DFT results

According to r²SCAN, Sr3Mg7Zn2 [R-3m, no. 166] has a spectral reflectance R(λ) at 450 nm of 62 %, a spectral reflectance R(λ) at 550 nm of 70 %, a spectral reflectance R(λ) at 633 nm of 73 % and a spectral reflectance R(λ) at 650 nm of 74 %.

According to r²SCAN, CaMgZnGa2 [I-4m2] has a spectral reflectance R(λ) at 450 nm of 51 %, a spectral reflectance R(λ) at 550 nm of 63 %, a spectral reflectance R(λ) at 633 nm of 55 % and a spectral reflectance R(λ) at 650 nm of 53 %.

According to r²SCAN, Ag7Zn2Al3 [P2/m, no. 10] has a spectral reflectance R(λ) at 450 nm of 71 %, a spectral reflectance R(λ) at 550 nm of 72 %, a spectral reflectance R(λ) at 633 nm of 75 % and a spectral reflectance R(λ) at 650 nm of 76 %.

According to r2SCAN+rVV10, Sr2CuAuSb2 [P-6m2] has a spectral reflectance R(λ) at 450 nm of 49 %, a spectral reflectance R(λ) at 550 nm of 53 %, a spectral reflectance R(λ) at 633 nm of 52 % and a spectral reflectance R(λ) at 650 nm of 51 %.

According to r²SCAN, TiV4Ga [Cmmm] has a spectral reflectance R(λ) at 450 nm of 55 %, a spectral reflectance R(λ) at 550 nm of 50 %, a spectral reflectance R(λ) at 633 nm of 54 % and a spectral reflectance R(λ) at 650 nm of 56 %.

At the r²SCAN level, TaVMo14 [Cmmm, no. 65] shows a spectral reflectance R(λ) at 450 nm of 59 %, a spectral reflectance R(λ) at 550 nm of 59 %, a spectral reflectance R(λ) at 633 nm of 60 % and a spectral reflectance R(λ) at 650 nm of 61 %.

According to r²SCAN, TiNiPdPt [I-4m2, no. 119] has a spectral reflectance R(λ) at 450 nm of 68 %, a spectral reflectance R(λ) at 550 nm of 61 %, a spectral reflectance R(λ) at 633 nm of 58 % and a spectral reflectance R(λ) at 650 nm of 57 %.

At the r²SCAN level, TaFeRu2 [P4/mmm] shows a spectral reflectance R(λ) at 450 nm of 58 %, a spectral reflectance R(λ) at 550 nm of 61 %, a spectral reflectance R(λ) at 633 nm of 60 % and a spectral reflectance R(λ) at 650 nm of 60 %.